Ni adatom on Si-terminated fluorite NiSi2(311), ideal bulk truncation, energetically most favorable termination; PBEsol + transition-state theory with r2SCAN vibrations (remark: the same calculation in r2SCAN missed its lab check on pure metals' adatoms; its lowest form is Ni on Si's site plus Si adatom; which defect holds an off-stoichiometry is unsure; a lower path may exist; a lower form of the defect may exist; this ideal face wouldn't be stable in equilibrium); log10 of the surface diffusion coefficient for mass transport times layer thickness, δD_s in cm³/s, at 100 °C along [0-11] for the stoichiometric crystal -30.2; log10 of the surface diffusion coefficient for mass transport times layer thickness, δD_s in cm³/s, at 300 °C along [0-11] for the stoichiometric crystal -23.4; log10 of the surface diffusion coefficient for mass transport times layer thickness, δD_s in cm³/s, at 400 °C along [0-11] for the stoichiometric crystal -21.5